Computed values

Task: estimate the r2SCAN result for a Zn atom (with a share of the trapped electrons; neighbours O at 1.91, 2.01 and 2.17 Å; nearest metal Ga at 2.39 Å; 1.48 Å from the defect) at an O vacancy with one H 3.5 Å away (charge -1; as H on metal; the missing O was bonded to 1 Ga and 3 Zn; the metals nearest to the vacant site are Zn at 1.5 Å, Ga at 1.7 Å, Zn at 2.0 Å, In at 3.3 Å and Ga at 3.5 Å) in amorphous In-Ga-Zn-O (In:Ga:Zn = 3:2:1) (remark: a learned potential made the glass; metals trap two of the electrons, and in HSE06 such forms are almost never as stable as charge +1).
Answer: s-electron gain inside the atomic sphere vs. the same atom with no defect 0.09

Task: estimate the rev-vdW-DF2 result for SiH4 adsorbed on Si-terminated NbSi2(10-12) precovered with 7.8 CH3 per nm² (1.53 nm² cell) (remark: this method missed its lab check on clean surfaces; the surface itself rearranges; the layer rearranges into a higher form than its reference, and a lower one may exist; an adsorbed state may be short-lived; may include a further rebuilding of the surface).
Answer: shift in adsorption energy vs. the clean surface (positive if weaker) 0.58 eV

Task: estimate the r2SCAN+rVV10 result for a C atom (bonded to 3 H and Si) of intact adsorbed SiMeCl3 on adsorbate-free Ru (0001) facet (surface coverage 0.99 nm⁻²) (remark: at best metastable, as a reacted form is lower).
Answer: min. C-H bond distance 1.09 angstrom, d_max(C–H) 1.10 angstrom, carbon–silicon bond length 1.83 angstrom and Δz above the uppermost heavy atom of the adsorbate-free surface 3.6 angstrom

Q: What does r2SCAN give for the (B_Si + P_Si) complex in 4H-carborundum in #186 (4H polytype, charge 0, Cs symmetry, local vibrational mode: the 2nd highest of 3 found about its light atoms, in a phonon gap) (remark: its lab check passed, but had no case like this; the defect has a further local mode, which wasn't calculated)?
A: The harmonic vibrational frequency shift on substituting ¹⁰B for the defect's ¹¹B is 7.2 1/cm.

Task: estimate the r2SCAN result for an In atom (bonded to 6 O; 3.54 Å from the defect) at an O vacancy (charge +2; the missing O was bonded to 3 In and 1 Zn; nearest metals Zn at 2.1 Å, In at 2.2 Å, In at 2.4 Å, In at 2.6 Å and In at 3.5 Å) in amorphous In-Ga-Zn-O (In:Ga:Zn = 2:1:3) (remark: such values missed their lab check, which had only other elements; a learned potential made the glass; includes a lasting rearrangement of the glass).
Answer: ¹¹⁵In quadrupolar coupling constant C_Q -215 MHz and electric field gradient asymmetry parameter 0.37

Q: What does HSE06 ΔSCF on r2SCAN+rVV10 geometries give for a surface O atom (bonded to 2 La, and to Si of the adsorbate; accepting an H bond from O; level with the adsorbate-free surface's top heavy atom) beside the adsorbed product of the step O-H* + SiH3(NiPr2) → O-SiH3* + HNiPr2 on hydroxylated (0001) surface of hexagonal La2O3 with 10.0 OH groups per nm² (surface coverage 0.83 nm⁻²) (remark: its lab check passed, but had no case like this; one of several forms of this termination; the surface is metastable, as it has a lower form; the product may have lower forms; a little less sure, as it converged slowly)?
A: The O 1s binding energy (referenced to the vacuum level of the adsorbate-free surface, calibrated to one measured line) is 534.13 eV.

Q: What does TASK on r2SCAN+rVV10 geometries give for a zero-bias MIM junction of FE Hf0.5Zr0.5O2(001) (Pca2_1) with Mo(110) on both sides (8 cation planes thick, ordered alloy, bcc Mo strained to fit the film, single domain, polarization counted from cubic fluorite, with Si in place of all the outermost cations at its top interface) (remark: not checked against measurements; an interface reacted)?
A: The Δ[(φ_n,top + φ_n,bottom)/2] between polarization states (up − down) is -0.37 eV.

Task: estimate the r2SCAN+rVV10 result for one triplet O2 molecule in amorphous GeO2 (at one cell's bottleneck, in a ring of 7 Ge and 7 O atoms, centred 2.33 Å from the nearest atom of the undisturbed glass, closest contact O to O 2.65 Å, at the transition state) (remark: a learned potential made the glass; the search can miss sites where the gas takes an electron or reacts).
Answer: harmonic vibrational frequency of the guest's highest mode with the glass atoms frozen 1620 1/cm, 2nd highest harmonic frequency of the guest (host atoms fixed) 220 1/cm, 3rd highest harmonic frequency of the guest (host atoms fixed) 200 1/cm, 4th highest harmonic normal-mode frequency of the gas species with the glass network fixed 150 1/cm and 5th highest harmonic normal-mode frequency of the gas species with the glass network fixed 100 1/cm

Task: estimate the DD-PBE0 on HSE06 geometries result for the (Ge_Al + O_i) complex in α-aluminum(III) oxide in #167 (charge 0, spin 1/2, about C1 symmetry, nucleus: O with 3 Al at 1.83 to 2.03 Å and 1 Ge at 1.88 Å, 3.89 Å from the atom with the most spin) (remark: this charge is never the stable one).
Answer: isotropic hyperfine parameter a for ¹⁷O -22.2 MHz, anisotropic part b of the ¹⁷O hyperfine interaction (A∥ = a_iso + 2b) -5.66 MHz and net unpaired spin inside the atomic Voronoi polyhedron 0.029 electrons

Task: estimate the LAK on r2SCAN geometries result for an O vacancy holding one H (charge 0; as H on metal; the missing O was bonded to 1 In, 1 Ga and 1 Zn; nearest metals Ga at 2.1 Å, Zn at 2.2 Å, In at 2.5 Å, Zn at 3.0 Å and Zn at 3.5 Å) in amorphous In-Ga-Zn-O (In:Ga:Zn = 4:2:3) (remark: not checked against measurements; a learned potential made the glass; it may ionize in a larger cell; this form is never the stable one in HSE06).
Answer: second-moment width √M_2 of the full In, Ga and H ESR hyperfine envelope 120.1 mT, standard deviation of the full EPR spectrum due to In, Ga and H hyperfine splittings excluding the largest-contributing nucleus 14.3 mT and fractional spin participation ratio in a supercell of approximately 170 atoms 0.028

Q: What does PBEsol give for the band of the antisymmetric C-H stretch of CH3 bonded to Si (6 modes per cell) at the reacting site after the step O-H* + SiMe3(NMe2) → O-SiMe3* + HNMe2 on alpha-cristobalite SiO2 (101) surface carrying 4.9 × 10¹⁴ single silanols/cm² (cell area 1.6 nm²) (remark: such values missed their lab check in r2SCAN+rVV10; the product may have lower forms)?
A: The harmonic vibrational frequency (intensity-weighted average) is 3039 1/cm.

Task: estimate the rev-vdW-DF2 with HSE06 band edges result for Se_O in Pb2ZrTiO6 (lead zirconate titanate 50/50) in #160 (9b site, 1 Ti and 1 Zr neighbors at an average distance of 2.05 Å, chemical potentials set to those of the pure elements) (remark: a lower state may be missing; not checked against measurements).
Answer: defect formation energy at mid-gap 4.40 eV and q minimizing the formation energy E_f(q) at E_F = E_g/2 above the VBM 0.00 e

Task: estimate the r2SCAN ΔSCF on r2SCAN+rVV10 geometries result for an N atom (bonded to 2 C and Sn; one of 2 alike) of intact adsorbed Sn(NMe2)4 on GaN(10-10) (clean surface) (surface coverage 1.01 nm⁻²) (remark: its lab check passed, but had no case like this).
Answer: N 1s binding energy (referenced to the vacuum level of the adsorbate-free surface, calibrated to one measured line) 403.02 eV, E_B(N 1s) − E_B(substrate N 1s) 1.23 eV, N 1s CLS in the initial-state approximation, relative to the substrate peak 0.18 eV and N 1s core-level shift from the substrate line (final-state part only) 1.05 eV

Task: estimate the ωB97M-V/SMD//B3LYP-D4 result for HF2⁻(aq) with NH4⁺(aq) cleaving the Si-Si bond of Si(OH)F-Si on an edge of a ten-atom silicon cluster capped with H modelling a (100) surface (3 additional explicit water molecules, 1 M preassociated etchant, associative pathway) (remark: this method missed its lab check).
Answer: gas-phase electronic contribution to ΔG‡ at 25 °C -18.7 kJ/mol, ΔΔG‡_solv (continuum model, 25 °C) -1.0 kJ/mol, ΔZPE term of the free-energy barrier ΔG‡ at 25 °C 6.8 kJ/mol, thermal enthalpy term ΔH‡_therm of the Gibbs energy of activation at 25 °C -0.3 kJ/mol and −TΔS contribution to ΔG‡ at 25 °C 55.1 kJ/mol

Task: estimate the PBEsol result for lateral S diffusion within the coincidence-lattice interface of Rh(111) on Ti-terminated TiN(111) (16:13 coincidence cell, rotation angle 13.9°, TiN strained by -0.4% and -0.4%) (remark: the same calculation in r2SCAN missed its lab check; an idealized interface; may depend on the cell's width).
Answer: activation energy Q for diffusion parallel to [-101], incl. any defect formation 2.86 eV, activation energy Q for diffusion parallel to [1-21], incl. any defect formation 2.86 eV, activation energy difference relative to bulk diffusion, along the easiest direction 0.36 eV and difference between grain-boundary and bulk activation energies plus segregation energy (lowest-barrier direction) -0.50 eV

Q: What does r2SCAN give for Ta_Zr in m-zirconium(IV) oxide (total magnetization (μB): 0 for q = +1, 1 for q = 0) (remark: from an extrapolated curve; such values missed their lab check)?
A: The lattice relaxation energy in charge state 0, starting from the relaxed structure of charge state +1 is 0.54 eV and the Huang–Rhys factor S for relaxation in charge state 0 from the geometry of charge state +1 is 9.4.

Q: What does ωB97M-V/C-PCM//B3LYP-D4 give for the B-O bond-breaking step in the etching of borosilicate glass by aqueous H3PO4 + H3O⁺ (cluster model B(OH)2-OSi(OH)3) (3 additional explicit water molecules, 1 M preassociated etchant, associative pathway) (remark: this method missed its lab check)?
A: The Δ‡G at 25 °C (greatest increase from the reactants or any preceding local minimum) is 73.6 kJ/mol and the decadic logarithm of the Eyring–Polanyi rate per bond in s⁻¹ at 25 °C with the pre-formed etchant complex at 1 mol dm⁻³ is -0.1.

Q: What does HSE06 give for V_O near the a-HfO2/a-Al2O3 interface (at a depth of 0.1 Å in amorphous Al2O3 from interface 1, with 1 Al and 2 Hf nearest neighbors) (remark: one site in one model; a nearby site is lower; a lower state of another sort isn't counted; this method missed its lab check)?
A: The U_eff = E(q+1) + E(q−1) − 2E(q) at q = 0 is 0.96 eV.

Task: estimate the HSE06 on r2SCAN+rVV10 geometries result for planar-constrained hexagonal h-Zn0.67Mg0.33O doped with Si on 2.08% of cation sites and charge-balanced by 2.08% cation vacancies (σ = 0, single SQS configuration, Zn30Mg16SiO48) (remark: this method missed its lab check).
Answer: computed E_gap (counting any defect levels) 2.92 eV

Task: estimate the r2SCAN on r2SCAN+rVV10 geometries result for a surface Si atom (bonded to 4 Co and 2 Si, and to Ru of the adsorbate; 1.5 Å below the adsorbate-free surface's top heavy atom) beside reacted RuO4 (split into O3Ru (on Co and Si) and O (on Co and Si)) on bare CoSi2(111), ending in a Si-Co-Si trilayer (coverage 0.91 per nm²) (remark: other products may be lower).
Answer: ground-state partial charge on Si from Bader analysis 0.72 e and final-state partial charge on Si from Bader analysis, including the charge of the core hole -0.29 e

Task: estimate the optB88-vdW//rev-vdW-DF2 result for the reaction Al(N(CH3)2)2(Me-amd)* → Al(N(CH3)2)(Me-amd)* + N(CH3)2* on Al/Cu-terminated η2-CuAl(001) (axes b < c < a) (Me-amd: N,N'-dimethylacetamidinate) (remark: this method puts whole depositions too far uphill).
Answer: reaction energy for separately adsorbed reactants and products -0.02 eV

Q: What does ωB97M-V//ωB97X-D3(BJ) give for the gas-phase proton-transfer reaction MoCl3F + HF → MoCl2F2 + HCl (remark: this method missed its lab check on transition metals' reaction enthalpies)?
A: The enthalpy of reaction at 298 K is 8.5 kJ/mol, the ΔG of reaction at 100 °C and 1 bar is 5.2 kJ/mol, the ΔG of reaction at 200 °C and 1 bar is 4.2 kJ/mol, the ΔG of reaction at 300 °C and 1 bar is 3.2 kJ/mol and the ΔG of reaction at 400 °C and 1 bar is 2.3 kJ/mol.

Task: estimate the r2SCAN+rVV10 on rescaled rev-vdW-DF2 geometries result for a single Pd_Si defect 0.5 Å beneath the Si-terminated t-WSi2(112) surface (remark: the same calculation in rev-vdW-DF2 missed its lab check on pure metals).
Answer: substitution energy of Pd for Si relative to bulk Pd and bulk Si -0.27 eV and energy of the impurity at this site relative to the same kind of site 4.4 Å deep (negative means more stable here) -2.47 eV

Q: What does rev-vdW-DF2 give for atomic Cl adsorbed on Si-terminated TaSi2(10-12) precovered with 7.9 Cl per nm² (1.53 nm² cell) (remark: this method missed its lab check on clean surfaces; the surface itself rearranges; the layer rearranges into a lower form than its reference; the layer has a lower arrangement that the search missed; may include a further rebuilding of the surface)?
A: The adsorption energy ΔE_ads (exothermic negative) is -2.91 eV and the shift in adsorption energy vs. the clean surface (positive if weaker) is 0.71 eV.